Simulation summary

DFT-r2SCAN run on Ni4ZrP2 (P4_2/mnm) finished: density = 7.64 g/cm³, energy above competing phases = -20 meV/atom, cohesive energy = 5.29 eV/atom, states at Fermi level = 0.82 per eV per atom
DFT-r2SCAN run on MoTc2P12 (C2/c) finished: density = 4.74 g/cm³, energy above competing phases = 52 meV/atom, cohesive energy = 4.33 eV/atom